Simulation summary

ordered InAs0.25P0.75 (P-43m, cubic), W interstitial defect, chemically ordered alloy
functional: r2SCAN+rVV10 with HSE06 band edges
remark: a lower state may be missing; spin-orbit coupling matters here, and is left out; less sure for a partly filled d or f shell; a charge may not be stable; an unsure finite-size correction
trap level E_t − E_v (4+/3+): 0.17 eV
trap depth E_c − E_t (4+/3+): 0.98 eV

MgO (Fm-3m, cubic), Zn interstitial defect
functional: DD-RSH-CAM
remark: a lower state may be missing; the host's gap may be too wide; this method missed its lab check
trap level E_t − E_v (2+/+): 6.47 eV
trap depth E_c − E_t (2+/+): 2.05 eV
trap level E_t − E_v (+/0): 6.83 eV
trap depth E_c − E_t (+/0): 1.70 eV

wurtzite AlN, P substituting for Al
functional: DD-RSH-CAM
remark: a charge may not be stable
trap level E_t − E_v (2-/4-): 6.14 eV
trap depth E_c − E_t (2-/4-): 0.25 eV

W_Se in free-standing monolayer 2H-WSe2 under 4% biaxial tensile strain
functional: r2SCAN+rVV10 with spin–orbit coupling
remark: such values missed their lab check
trap level E_t − E_v (2+/+): -0.78 eV
trap depth E_c − E_t (2+/+): 1.74 eV
absolute (+2/+1) transition level (vacuum level = 0): -6.04 eV
trap level E_t − E_v (+/0): 0.05 eV
trap depth E_c − E_t (+/0): 0.92 eV
absolute (+1/0) transition level (vacuum level = 0): -5.21 eV

bixbyite In2O3 (Ia-3, cubic), H interstitial defect complexed with N substituting for O, most stable configuration of each charge state
functional: DFT-HSE06
remark: the pair may not be bound; not checked against measurements
trap level E_t − E_v (3+/0): 1.08 eV
dε(+3/0)/dP, referenced to the VBM: -22 meV/GPa
pressure coefficient of the energy separation from the (+3/0) level up to the CBM: 59 meV/GPa

monoclinic HfO2, Os substituting for Hf, total spin moment of 0 μB in the -2 charge state and 1 μB in the -3 charge state
functional: DD-r2SCAN
remark: one charge is never the lowest (negative U)
trap level E_t − E_v (2-/3-): 5.46 eV
trap depth E_c − E_t (2-/3-): 1.12 eV

HfZrO4 (Pc), Mg on Hf's site, net spin 1 μB at charge +1 and 0 μB at charge 0, in a metastable form at charge 0
functional: DFT-HSE06
remark: the same atoms are lower as another defect
trap level E_t − E_v (+/0): 0.81 eV
trap depth E_c − E_t (+/0): 4.81 eV

α-Al2O3 (R-3c, rhombohedral), Cr substituting for Al, most stable configuration of each charge state
functional: DFT-HSE06
remark: not checked against measurements
trap level E_t − E_v (+/0): 1.50 eV
dε(+1/0)/dP, referenced to the VBM: 8 meV/GPa
pressure coefficient of the energy separation from the (+1/0) level up to the CBM: 44 meV/GPa

hafnon (HfSiO4), B substituting for Si, most stable configuration of each charge state
functional: DD-r2SCAN
remark: not checked against measurements
trap level E_t − E_v (0/-): 1.98 eV
dε(0/-1)/dP, referenced to the VBM: -6 meV/GPa
pressure coefficient of the energy separation from the (0/-1) level up to the CBM: 30 meV/GPa

4H-SiC, B substituting for Si complexed with B substituting for C, most stable configuration of each charge state
functional: DFT-HSE06
remark: the pair may not be bound; not checked against measurements
trap level E_t − E_v (-/2-): 1.79 eV
dε(-1/-2)/dP, referenced to the VBM: 3 meV/GPa
pressure coefficient of the energy separation from the (-1/-2) level up to the CBM: 0 meV/GPa

Bi_Sn in free-standing monolayer 1T-SnS2
functional: dielectric-dependent range-separated hybrid r2SCAN
remark: the defect holds the carrier little better than the perfect sheet does; such values missed their lab check
trap level E_t − E_v (2+/+): 0.05 eV
trap depth E_c − E_t (2+/+): 3.53 eV
absolute (+2/+1) transition level (vacuum level = 0): -7.97 eV

an adatom of Au on free-standing monolayer PdSe2 (pentagonal)
functional: r2SCAN+rVV10
remark: such values missed their lab check
trap level E_t − E_v (+/0): -0.13 eV
trap depth E_c − E_t (+/0): 1.74 eV
absolute (+1/0) transition level (vacuum level = 0): -5.74 eV
trap level E_t − E_v (0/-): 1.04 eV
trap depth E_c − E_t (0/-): 0.57 eV
absolute (0/-1) transition level (vacuum level = 0): -4.58 eV

an adatom of B on free-standing monolayer 2H-WS2
functional: DFT-HSE06
remark: the same atoms are lower as another defect; such values missed their lab check
trap level E_t − E_v (+/0): 1.17 eV
trap depth E_c − E_t (+/0): 1.19 eV
absolute (+1/0) transition level (vacuum level = 0): -4.94 eV
trap level E_t − E_v (0/-): 2.21 eV
trap depth E_c − E_t (0/-): 0.15 eV
absolute (0/-1) transition level (vacuum level = 0): -3.90 eV

alpha-quartz GeO2 (P3121), Sn on Ge's site
functional: r2SCAN with HSE06 band edges + a polaron self-interaction correction
remark: the host's gap may be too narrow
trap level E_t − E_v (+/0): 0.98 eV
trap depth E_c − E_t (+/0): 4.51 eV

rhombohedral LiNbO3 (R3c, rhombohedral), F substituting for O
functional: DFT-HSE06
remark: the host's gap is unsure; this method missed its lab check
trap level E_t − E_v (+/0): 4.53 eV
trap depth E_c − E_t (+/0): 0.70 eV

zinc-blende InP, Si substituting for In
functional: r2SCAN+rVV10 with HSE06 band edges + a hydrogenic model with r2SCAN's band mass
remark: this method missed its lab check
trap level E_t − E_v (+/0): 1.41 eV
trap depth E_c − E_t (+/0): 0.01 eV
experimental value: InP (F-43m): defect level below the conduction band = 7 meV, or 0.007 eV (for Si, donor)